{"compound": "Pd2Cu3", "space_group": "C2/m", "system": "neutral O_i, 30-atom simulation cell", "method": "WC", "near-Fermi-level density of states (DOS, window half-width ≈ 0.4 eV) [states/eV per atom]": 0.462}
{"compound": "Ni2PTe2", "space_group": "P63/mmc", "system": "Pt_Ni, 1 out of 12", "method": "DFT (LDA)", "near-Fermi-level density of states (DOS, window half-width ≈ 0.4 eV) [states/eV per atom]": 0.566}
{"compound": "IrNiCu2Al4", "space_group": "Cmm2", "system": "Ag substituting for Ir, 1 in 4", "method": "hybrid DFT (HSE06)", "near-Fermi-level density of states (DOS, window half-width ≈ 0.4 eV) [states/eV per atom]": 0.223}
{"compound": "FeRuAg2O8", "space_group": "I-4", "method": "AM05", "near-Fermi-level density of states (DOS, window half-width ≈ 0.4 eV) [states/eV per atom]": 0.357, "spin polarisation near the Fermi level [%]": 25.75, "largest local magnetic moment (spin contribution) [μB]": 0.811}
{"compound": "Hf3TiAl8", "space_group": "R3m", "method": "OFR2", "near-Fermi-level density of states (DOS, window half-width ≈ 0.4 eV) [states/eV per atom]": 0.390}
{"compound": "Ge9C", "space_group": "Cm", "system": "neutral Ge_i, 30-atom simulation cell", "method": "DFT-PBEsol", "near-Fermi-level density of states (DOS, window half-width ≈ 0.4 eV) [states/eV per atom]": 0.140}
{"compound": "TiV2WSi8", "space_group": "P2", "method": "DFT (r2SCAN)", "near-Fermi-level density of states (DOS, window half-width ≈ 0.4 eV) [states/eV per atom]": 0.368}
{"compound": "TiNbFe4", "space_group": "F-43m", "system": "Cu_Fe, 1 out of 16", "method": "DFT-PBEsol", "near-Fermi-level density of states (DOS, window half-width ≈ 0.4 eV) [states/eV per atom]": 1.226, "spin polarisation near the Fermi level [%]": -6.42, "net magnetic moment of the simulation cell (spin only) [μB]": 13.99, "largest local magnetic moment (spin contribution) [μB]": 1.297}
{"compound": "Ca4Au5Si3", "space_group": "Cm", "system": "neutral v_Ca (next to 6 Au, 4 Ca and 6 Si), 36-atom simulation cell", "method": "DFT-PBEsol", "near-Fermi-level density of states (DOS, window half-width ≈ 0.4 eV) [states/eV per atom]": 0.373}
{"compound": "Ti2CuAl", "space_group": "P3m1", "system": "Zn_Al (next to 6 Al, 3 Cu and 3 Ti), 1 out of 8", "method": "DFT (r2SCAN)", "near-Fermi-level density of states (DOS, window half-width ≈ 0.4 eV) [states/eV per atom]": 0.830}
{"compound": "Y5PdCu4", "space_group": "P4/mmm", "system": "neutral Pd_Cu (site 2 of 2), 40-atom simulation cell", "method": "N12", "near-Fermi-level density of states (DOS, window half-width ≈ 0.4 eV) [states/eV per atom]": 0.730}
{"compound": "Nb4TeS7", "space_group": "P3m1", "method": "vdW-DF3-opt2", "near-Fermi-level density of states (DOS, window half-width ≈ 0.4 eV) [states/eV per atom]": 0.549}
{"compound": "Nb3NiSe6", "space_group": "P6322", "system": "Co_Ni, 1 out of 4", "method": "DFT-PBEsol", "remark": "not the ground state", "near-Fermi-level density of states (DOS, window half-width ≈ 0.4 eV) [states/eV per atom]": 0.601, "spin polarisation near the Fermi level [%]": -1.92, "net magnetic moment of the simulation cell (spin only) [μB]": 3.662, "largest local magnetic moment (spin contribution) [μB]": 0.613}
{"compound": "Hf3Zr2S6Te4", "space_group": "P1", "system": "neutral v_S (site 4 of 6), 30-atom simulation cell", "method": "optB88-vdW", "near-Fermi-level density of states (DOS, window half-width ≈ 0.4 eV) [states/eV per atom]": 0.393}
{"compound": "Ti5Ta5W2", "space_group": "C2/m", "system": "neutral Ti_Ta (site 1 of 3), 36-atom simulation cell", "method": "DFT-PBEsol", "near-Fermi-level density of states (DOS, window half-width ≈ 0.4 eV) [states/eV per atom]": 1.392}
{"compound": "Sc3Au2Zn4", "space_group": "C2/m", "method": "HISS+SOC", "near-Fermi-level density of states (DOS, window half-width ≈ 0.4 eV) [states/eV per atom]": 0.351}